Calculated properties

Li₂CN₂ (I4/mmm, tetragonal), Li vacancy defect (Vac_{Li}) by r²SCAN with HSE06 band edges (remark: further charges may be stable) => zero-phonon transition energy for electron capture by the q = 0 defect 3.47 eV, lattice reorganization energy λ (e⁻ capture, initial q = 0) 0.85 eV, average phonon energy ⟨ħω⟩ for electron trapping at a defect of charge 0 79 meV, lower-bound Huang-Rhys factor for capture of an electron by the defect with charge 0 10.9, classical barrier height E_b for radiationless electron capture at defect charge 0 2.01 eV, emission peak energy for radiative electron capture in charge state 0 2.62 eV